Calculations on half-Heusler LuNiBi in F-43m with HSE06 with spin-orbit coupling yield a band gap by HSE06 with spin-orbit coupling of 0.09 eV, an inversion energy by HSE06 (negative if inverted) of 0.81 eV and a topological band gap by HSE06 of 0.00 eV.

With an optimally tuned hybrid (PBE-based, with a spin-orbit correction), we obtain for delafossite CuGaO2 in R-3m a theoretical excess of the least direct gap over the band gap, by the optimally tuned hybrid of 1.36 eV.

Calculations on OsOCl₂ in Immm with DFT-r2SCAN yield a largest atomic moment of 0.38 μB, a magnetisation of 0.00 T and a lead of parallel spins over the best other order of -39 meV per magnetic atom.

With DFT-r2SCAN, we obtain for CsVWO₆ in Ima2 an energy of formation of -2.5 eV per atom.